First-principles data

With DD-PBE0 on HSE06 geometries, we obtain for interstitial tantalum in α-Al₂O₃ [R3̄c] (charge +1, spin 1, about S6 symmetry, nucleus: Al with 6 O at 1.85 to 1.98 Å, 5.15 Å from the atom with the most spin, mean of 6 alike) a quadrupole coupling eQVzz/h of ²⁷Al of 2.42 MHz and a net spin on the atom (in its Voronoi cell) of 0.000 electrons.
Calculations on an yttrium substitutional on aluminum neighboring interstitial hydrogen in wurtzite AlN [P6₃mc] (charge 0, spin 1/2, about Cs symmetry, nucleus: Al with 4 N at 1.85 to 1.93 Å and 1 H at 2.00 Å, 2.0 Å from the atom with the most spin, mean of 2 alike) with PBEsol on HSE06 geometries (remark: this charge is never the stable one) yield a quadrupole coupling eQVzz/h of ²⁷Al of 4.29 MHz and a net spin on the atom (in its Voronoi cell) of 0.007 electrons.